{"formula": "MgCu3H (magnesium copper hydride)", "sg": "Pm-3m, #221", "xc": "G₀W₀@r²SCAN", "G0W0 electron lifetime at 2 eV [fs]": 17.4, "G₀W₀ IMFP for 2 eV electrons [nm]": 17.1, "G₀W₀ IMFP for 5 eV electrons [nm]": 2.6, "inelastic lifetime τ of 2 eV holes in the G0W0 approximation [fs]": 16.6, "hole λ_inel (2 eV, G₀W₀) [nm]": 6.4}
{"formula": "intermetallic Zn3GaAl4", "sg": "R-3m, #166", "xc": "G₀W₀@r²SCAN", "G0W0 electron lifetime at 2 eV [fs]": 13.6, "G₀W₀ IMFP for 2 eV electrons [nm]": 18.2, "G₀W₀ IMFP for 5 eV electrons [nm]": 4.2, "inelastic lifetime τ of 2 eV holes in the G0W0 approximation [fs]": 13.0, "hole λ_inel (2 eV, G₀W₀) [nm]": 16.9}
{"formula": "InBi", "sg": "P4/nmm", "xc": "G₀W₀@r²SCAN", "G0W0 electron lifetime at 2 eV [fs]": 17.2, "G₀W₀ IMFP for 2 eV electrons [nm]": 16.9, "G₀W₀ IMFP for 5 eV electrons [nm]": 2.2, "inelastic lifetime τ of 2 eV holes in the G0W0 approximation [fs]": 5.7, "hole λ_inel (2 eV, G₀W₀) [nm]": 4.5}
{"formula": "intermetallic AgAuHg", "sg": "P3m1, #156", "xc": "G₀W₀@r²SCAN", "G0W0 electron lifetime at 2 eV [fs]": 16.8, "G₀W₀ IMFP for 2 eV electrons [nm]": 21.2, "G₀W₀ IMFP for 5 eV electrons [nm]": 4.3, "inelastic lifetime τ of 2 eV holes in the G0W0 approximation [fs]": 16.2, "hole λ_inel (2 eV, G₀W₀) [nm]": 14.7}
{"formula": "Au3MoTe3 (gold molybdenum telluride)", "sg": "Pm, #6", "case": "start: r²SCAN", "xc": "G₀W₀@r²SCAN", "G0W0 electron lifetime at 2 eV [fs]": 9.3, "G₀W₀ IMFP for 2 eV electrons [nm]": 3.2, "inelastic lifetime τ of 2 eV holes in the G0W0 approximation [fs]": 11.6, "hole λ_inel (2 eV, G₀W₀) [nm]": 2.8, "G₀W₀ IMFP for 5 eV electrons [nm]": 1.3}
{"formula": "LiHf4S7 (lithium hafnium sulfide)", "sg": "R3m, #160", "case": "start: r²SCAN", "xc": "G₀W₀@r²SCAN", "G0W0 electron lifetime at 2 eV [fs]": 4.8, "G₀W₀ IMFP for 2 eV electrons [nm]": 2.0, "G₀W₀ IMFP for 5 eV electrons [nm]": 0.7}
{"formula": "Cu3Sn2Sb (copper tin antimonide)", "sg": "P63/mmc, #194", "case": "start: r²SCAN", "xc": "G₀W₀@r²SCAN", "G0W0 electron lifetime at 2 eV [fs]": 11.7, "G₀W₀ IMFP for 2 eV electrons [nm]": 11.5, "inelastic lifetime τ of 2 eV holes in the G0W0 approximation [fs]": 12.6, "hole λ_inel (2 eV, G₀W₀) [nm]": 9.0, "G₀W₀ IMFP for 5 eV electrons [nm]": 2.5}
{"formula": "NaBa3Ca3", "sg": "I4mm", "case": "start: r²SCAN", "xc": "G₀W₀@r²SCAN", "G0W0 electron lifetime at 2 eV [fs]": 2.4, "G₀W₀ IMFP for 2 eV electrons [nm]": 0.5, "inelastic lifetime τ of 2 eV holes in the G0W0 approximation [fs]": 1.2, "hole λ_inel (2 eV, G₀W₀) [nm]": 0.7, "G₀W₀ IMFP for 5 eV electrons [nm]": 0.2}
{"formula": "Hf3TaC4 (hafnium tantalum carbide)", "sg": "Pm-3m, #221", "xc": "G₀W₀@r²SCAN", "G0W0 electron lifetime at 2 eV [fs]": 9.6, "G₀W₀ IMFP for 2 eV electrons [nm]": 7.4, "G₀W₀ IMFP for 5 eV electrons [nm]": 1.4, "inelastic lifetime τ of 2 eV holes in the G0W0 approximation [fs]": 18.9, "hole λ_inel (2 eV, G₀W₀) [nm]": 14.5}
{"formula": "CaCu4N2", "sg": "P42/mnm", "case": "start: r²SCAN", "xc": "G₀W₀@r²SCAN", "G0W0 electron lifetime at 2 eV [fs]": 7.5, "G₀W₀ IMFP for 2 eV electrons [nm]": 2.9, "inelastic lifetime τ of 2 eV holes in the G0W0 approximation [fs]": 4.5, "hole λ_inel (2 eV, G₀W₀) [nm]": 0.5, "G₀W₀ IMFP for 5 eV electrons [nm]": 1.0}
{"formula": "CuTe2 (copper telluride)", "sg": "Pnma, #62", "case": "start: r²SCAN", "xc": "G₀W₀@r²SCAN", "G0W0 electron lifetime at 2 eV [fs]": 3.9, "G₀W₀ IMFP for 2 eV electrons [nm]": 1.5, "inelastic lifetime τ of 2 eV holes in the G0W0 approximation [fs]": 5.5, "hole λ_inel (2 eV, G₀W₀) [nm]": 2.9, "G₀W₀ IMFP for 5 eV electrons [nm]": 2.0}
{"formula": "D0a Cu3Al", "case": "start: r²SCAN", "xc": "G₀W₀@r²SCAN", "G0W0 electron lifetime at 2 eV [fs]": 12.4, "G₀W₀ IMFP for 2 eV electrons [nm]": 14.0, "inelastic lifetime τ of 2 eV holes in the G0W0 approximation [fs]": 18.2, "hole λ_inel (2 eV, G₀W₀) [nm]": 5.6, "G₀W₀ IMFP for 5 eV electrons [nm]": 3.9}